Simulation summary

According to DFT (PBE), Nb substituting for Mo in MoSiC2 (space group P3m1) (25% Nb) has a mean density of states in a window of roughly ±0.4 eV centred on EF of 0.316 states/eV per atom.

According to MACE-MPA-0 (machine-learned potential), the (11-20) face of TiNbCN (space group R3m) (7.7 Å film) has a surface energy σ of 2.50 J m-2.

At the optB88-vdW level, bcc iron (space group Im-3m) shows a mean density of states in a window of roughly ±0.2 eV centred on EF of 0.927 states/eV per atom, a mean magnitude of the group velocity on the Fermi surface of 4.239 10⁵ m/s, a spin polarization near EF of 45.03 % and a largest local magnetic moment (spin contribution) of 2.111 μ_B. Experiment gives it an ordered moment of 2.2 μB (for Fe, polarized neutron diffraction).

According to DFT (PBE), hexagonal strontium manganite (space group P63/mmc) (remark: not the ground state) has a formation energy per atom of -2.30 eV/atom.

According to DFT (PBE), a neutral missing rhodium atom in IrRhAl4 (space group I4/mmm) (24-atom cell) has a mean density of states in a window of roughly ±0.4 eV centred on EF of 0.400 states/eV per atom.

According to DFT (PBEsol), tantalum at the niobium position (site 1 of 6) in Nb2CN (space group P3m1) (16.7% Ta) has a mean density of states in a window of roughly ±0.4 eV centred on EF of 0.394 states/eV per atom.

According to DFT (PBE), the (10-10) face of SrMg2 Laves phase (11.1 Å film) has a WF of 2.77 eV.

At the DFT (PBEsol) level, the (111) face of Co3Au (space group Pm-3m) (4.2 Å film) shows a net magnetization of 1.38 μB/atom.

According to MACE-MPA-0 (machine-learned potential), a neutral missing copper atom (next to 8 Cu and 4 Ga) in Cu6PtGa (space group P4/mmm) (32-atom cell, from the pure elements) has an energy of formation of 0.62 eV.

According to hybrid DFT (HSE06), NaCl-type magnesium selenide has a computed largest gap near EF of 2.800 eV and a computed HOMO-LUMO energy gap ΔEHL of 2.800 eV. In the lab, MgSe (zinc blende, F-43m) shows a band gap of 4.05 eV (300 K).

According to r2SCAN+D3(BJ), an isolated sheet of beryllium chloride (BeCl2) (space group P-3m1) (2 layers) has a cleaving energy of 0.24 J m-2.

According to PBE+D3, the (100) surface of GaAl4Sb5 (space group Imm2) (8.7 Å film) (remark: doubtful: it includes the strain energy of another functional's geometry) has a surface energy σ of 0.68 J m-2.